Simulation summary

According to HSE06+D3(BJ), V2CdCl6 (space group C2/m) (remark: not the ground state) has an average volume per atom of 22.1 Å³/atom.

According to HISS, YZnSi (space group I4_1md) has an elastic constant C33 of 219.8 GPa, an elastic constant C44 of 68.52 GPa, a VRH Poisson's ratio of 0.194, a longitudinal sound velocity vl (polycrystalline) of 6.080 km/s, a polycrystalline shear wave velocity of 3.747 km/s and a Debye temperature from elastic constants of 456.0 K.

According to HSE, Ba3ZnO (space group Pm-3m) (remark: doubtful: it includes the strain energy of another functional's geometry) has a formation energy of -1.02 eV/atom.

At the HSE level, LuMoO4Cl (space group P-1) (remark: without LO-TO splitting) shows a highest phonon wavenumber at q = 0 (without LO–TO splitting) of 998 cm⁻¹.

At the GGA-PBEsol level, LiNbSeO6 (space group R3) (on the lattice of LiNbTeO6) shows a computed band-gap energy of 1.07 eV.

According to SCAN, Cd2MgHg2ZnS6 (space group Cm) (-2% biaxial strain in the (001) plane) has a computed band-gap energy of 1.12 eV.

At the HSE12s level, Y3PdAg2 (space group P-3m1) (on the lattice of Y3PdZn2) shows a DOS within ~0.2 eV of EF of 0.540 states/eV per atom.

According to HSE, In3Ga2Al2P7 (space group I-4m2) has a computed band-gap energy of 2.07 eV.

According to r²SCAN, CaPtLi2 (space group P4/mmm) (remark: doubtful) has a ⟨vF⟩ of 5.277 10⁵ m/s.

At the HSE level, Ga4PAsSb2 (space group Pmm2) (-1.5% uniaxial strain along [010]) shows a first-shell As bond distance (max.) of 2.500 angstrom and a mean transverse strain ε_trans of 0.323 %.

According to GGA-PBEsol, Li2HgBr4 (space group I-42m) has an average volume per atom of 28.4 Å³/atom.

According to HSE, Gd3ScO (space group Pm-3m) (-1.2% biaxial strain in the (001) plane) (remark: not the ground state) has a DOS within ~0.2 eV of EF of 0.490 states/eV per atom, a spin polarization around the Fermi energy of 14.73 %, a largest on-site spin moment of 7.292 Bohr magnetons, a ΔE vs. the undeformed cell of 2.169 meV per atom and a mean in-plane normal stress in the tension-positive convention of -1.232 GPa.

According to DFT-LDA, InAl2As3 (space group Pmn2_1) has an electron band mass of 0.07 m_e.

At the N12 level, SrTaO3 (space group P4/mbm) shows a bulk elastic modulus of 187 GPa.

At the GGA-PBEsol level, Mg2CdZn2Te5 (space group R3m) shows a formation energy of -0.55 eV/atom.

At the GGA-PBEsol level, TaTiW2 (space group P2/m) shows a bulk elastic modulus of 235 GPa.

At the r2SCAN+SOC level, SnVS3Se (space group P3m1) (on the lattice of SnTaS3Se) shows a computed band-gap energy of 0.00 eV.

According to BEEF-vdW, Li4Cl3Br (space group Pm-3m) has an average volume per atom of 18.0 Å³/atom.

According to PET-OMAD-S (machine-learned potential), Ga3BP3Sb (space group P3m1) (remark: without LO-TO splitting) has a highest phonon wavenumber at q = 0 (without LO–TO splitting) of 555 cm⁻¹.

According to SevenNet-0 (machine-learned potential), BeZnCd2S4 (space group P-42m) (remark: doubtful: the cell and its end members may not have kept one structure) has an excess enthalpy over a mechanical mixture of P-43m BeCd3S4 and P-43m BeZn3S4 of 13.55 meV per atom.

According to GGA-PBEsol, LiK2Rb2F5 (space group C2/m) has a formation energy of -2.64 eV/atom.

At the r²SCAN level, Lu2Y2GaN5 (space group R-3m) (on the lattice of Lu2In2GaN5) shows a lowest zone-centre optic mode frequency (negative when imaginary) of 70.85 cm⁻¹, a mean electronic dielectric constant ε∞ of 9.312 and a n∞ (orientational average) of 3.051.

At the r²SCAN level, Li6PO5I (space group F-43m) shows an average volume per atom of 11.4 Å³/atom.

At the GGA-PBEsol level, InGa5Sb6 (space group P3m1) (remark: without LO-TO splitting) shows a highest phonon wavenumber at q = 0 (without LO–TO splitting) of 216 cm⁻¹.